{"formula": "BaLaAgS3 (barium lanthanum silver sulfide)", "sg": "P21/m, no. 11", "xc": "MS0", "computed widest gap near the Fermi level [eV]": 1.852, "computed gap between filled and empty levels [eV]": 1.852}
{"formula": "Sc-W-Rh compound Sc2WRh9", "sg": "P4/mmm, no. 123", "xc": "DFT (r2SCAN)", "density of states within about 0.4 eV of the Fermi level [states/eV per atom]": 0.811}
{"formula": "Ta2NbSiC4", "sg": "P3m1, no. 156", "case": "(11-20) surface plane, film 8.2 angstroms in thickness", "xc": "DFT-PBEsol", "density of states within about 0.2 eV of the Fermi level [states/eV per atom]": 0.418}
{"formula": "CaCr2O6 (calcium chromium oxide)", "sg": "C2/m, no. 12", "case": "point defect Sc_Ca, on 1 of 4 sublattice sites", "xc": "DFT (r2SCAN)", "lattice constant a [Å]": 10.29, "lattice constant b [Å]": 3.692, "lattice constant c [Å]": 6.728, "mean distance from the doped site to its 6 nearest neighbours [Å]": 2.131, "change in volume per atom [%]": -3.027}
{"formula": "Fe2TlSe2 (iron thallium selenide)", "sg": "I4/mmm, no. 139", "case": "point defect Zn_Fe, on 1 of 10 sublattice sites", "xc": "MGGAC", "net spin moment of the cell [μB]": 31, "largest spin moment on one atom [μB]": 3.249}
{"formula": "IrPtTe6", "sg": "R-3", "case": "Fe substituting for Ir, 1 in 4", "xc": "DFT-PBEsol", "density of states within about 0.4 eV of the Fermi level [states/eV per atom]": 0.428}
{"formula": "epsilon-TaN", "sg": "P-62m, no. 189", "case": "point defect Cr_Ta (6-fold site), 16.7% Cr substitution", "xc": "hybrid DFT (HSE06)", "remark": "doubtful: the cells may differ in a second way, such as a distortion that only some of them made, so their differences needn't come from the stated change", "net spin moment of the cell [μB]": 1.601, "largest spin moment on one atom [μB]": 2.233}
{"formula": "Y-Co-Pt compound Y5Co2Pt", "sg": "Fmmm, no. 69", "case": "point defect V_Pt[0], 32-atom host supercell, chemical potentials taken from the elemental phases", "xc": "SevenNet-0 (machine-learned potential)", "formation energy [eV]": 3.0}